{"formula": "intermediate of the gas-phase reaction Hf(CH3O)(MeCp)2(CH3) + Si(NH2)4 → Hf(MeCp)2(CH3)(NH2) + Si(NH2)3(OCH3)", "case": "singlet, with both the old and the new bonds; second reactant: a molecular model of an amino group; surface modeled: silicon nitride", "xc": "PW6B95-D3(BJ)//ωB97X-D3(BJ)", "remark": "not checked against measurements", "H − H(separated reactants) at 298 K [kJ mol⁻¹]": -20.2}
{"formula": "post-reaction complex of the ligand exchange Ga(CH3)3 + TiCl4 → Ga(CH3)2Cl + Ti(CH3)Cl3 in the gas phase", "case": "spin multiplicity 1", "xc": "PW6B95-D3(BJ)//ωB97X-D3(BJ)", "remark": "not checked against measurements", "H − H(separated reactants) at 298 K [kJ mol⁻¹]": -51.1}
{"formula": "the reactant complex of the gas-phase protolysis SiHCl3 + HN(CH3)2 → SiHCl2N(CH3)2 + HCl", "case": "singlet", "xc": "PBE0-D3(BJ)//ωB97X-D3(BJ)", "remark": "not checked against measurements", "H − H(separated reactants) at 298 K [kJ mol⁻¹]": -31.4}
{"formula": "reactant complex of the gas-phase abstraction MoH2Cp2 + Cl → MoHCp2 + HCl", "case": "2S+1 = 2", "xc": "PW6B95-D3(BJ)//ωB97X-D3(BJ)", "remark": "not checked against measurements", "H − H(separated reactants) at 298 K [kJ mol⁻¹]": -158.6}
{"formula": "post-reaction complex of the ligand exchange MoOCl4 + Al(CH3)3 → MoO(CH3)Cl3 + Al(CH3)2Cl in the gas phase", "case": "spin multiplicity 1", "xc": "PW6B95-D3(BJ)//ωB97X-D3(BJ)", "remark": "not checked against measurements", "H − H(separated reactants) at 298 K [kJ mol⁻¹]": -163.9}
{"formula": "an intermediate of the gas-phase ligand exchange ZrCl4 + AlH(CH3)2 → ZrHCl3 + Al(CH3)2Cl", "case": "singlet, with both the old and the new bonds", "xc": "PBE0-D3(BJ)//ωB97X-D3(BJ)", "remark": "not checked against measurements", "H − H(separated reactants) at 298 K [kJ mol⁻¹]": -98.7}
{"formula": "reactant complex of the gas-phase abstraction Ru(Me-amd)2(CO)2 + H → Ru(CH3NC(CH2)NCH3)(Me-amd)(CO)2 + H2", "case": "doublet; Me-amd: N,N'-dimethylacetamidinate", "xc": "PBE0-D3(BJ)//ωB97X-D3(BJ)", "remark": "not checked against measurements", "H − H(separated reactants) at 298 K [kJ mol⁻¹]": -2.2}
{"formula": "reactant complex of the gas-phase protolysis Ru(C2H5)Cp(CO)2 + HCOOH → Ru(C2H5)(HCOO)(CO)2 + CpH", "case": "spin multiplicity 1", "xc": "ωB97M-V//ωB97X-D3(BJ)", "remark": "not checked against measurements", "H − H(separated reactants) at 298 K [kJ mol⁻¹]": -24.1}
{"formula": "product complex of the gas-phase silylation MoCp(CO)2(NO) + SiH4 → Mo(SiH3)(CO)2(NO) + CpH", "case": "spin multiplicity 1", "xc": "PW6B95-D3(BJ)//ωB97X-D3(BJ)", "remark": "not checked against measurements", "H − H(separated reactants) at 298 K [kJ mol⁻¹]": 114.0}
{"formula": "product complex of the gas-phase protolysis Ru(EtCp)2 + N2H4 → Ru(NH2NH)(EtCp) + EtCpH", "case": "singlet; EtCpH: 1-ethylcyclopentadiene", "xc": "r2SCAN-D4//ωB97X-D3(BJ)", "remark": "not checked against measurements", "H − H(separated reactants) at 298 K [kJ mol⁻¹]": 93.8}
{"formula": "reactant complex of the gas-phase abstraction Ti(N(CH3)2)3Cp + H → Ti(CH3NCH2)(N(CH3)2)2Cp + H2", "case": "2S+1 = 2", "xc": "PW6B95-D3(BJ)//ωB97X-D3(BJ)", "remark": "not checked against measurements", "H − H(separated reactants) at 298 K [kJ mol⁻¹]": -0.9}
{"formula": "WCl5···SiF2 reactant complex on the gas-phase insertion pathway to W(SiClF2)Cl4", "case": "2S+1 = 2", "xc": "PBE0-D3(BJ)//ωB97X-D3(BJ)", "remark": "not checked against measurements; strong spin-orbit coupling is left out", "H − H(separated reactants) at 298 K [kJ mol⁻¹]": -34.7}
{"formula": "the reactant complex of the gas-phase reaction HfCp2Cl2 + Si(OH)(CH3)(OSiH3)2 → Hf(OSi(CH3)(OSiH3)2)CpCl2 + CpH", "case": "singlet; second reactant: a molecular model of a silanol beside a methyl; surface modeled: a low-k organosilicate", "xc": "r2SCAN-D4//ωB97X-D3(BJ)", "remark": "not checked against measurements", "H − H(separated reactants) at 298 K [kJ mol⁻¹]": -37.1}
{"formula": "product complex of the gas-phase ligand exchange Al(CH3CH(CH3)O)(CH3)2 + Zn(C2H5)2 → Al(CH3CH(CH3)O)(C2H5)(CH3) + Zn(C2H5)(CH3)", "case": "spin multiplicity 1", "xc": "ωB97M-V//ωB97X-D3(BJ)", "remark": "not checked against measurements", "H − H(separated reactants) at 298 K [kJ mol⁻¹]": -89.3}
{"formula": "post-reaction complex of the ligand exchange MoF5 + BH3 → MoHF4 + BH2F in the gas phase", "case": "2S+1 = 2", "xc": "PBE0-D3(BJ)//ωB97X-D3(BJ)", "remark": "not checked against measurements", "H − H(separated reactants) at 298 K [kJ mol⁻¹]": -85.3}
{"formula": "reactant complex of the gas-phase reaction Hf(N(CH3)2)4 + SiH3NHSiH3 → Hf(N(SiH3)2)(N(CH3)2)3 + HN(CH3)2", "case": "singlet; second reactant: a molecular model of an imide bridge; surface modeled: silicon nitride", "xc": "r2SCAN-D4//ωB97X-D3(BJ)", "remark": "not checked against measurements", "H − H(separated reactants) at 298 K [kJ mol⁻¹]": -35.0}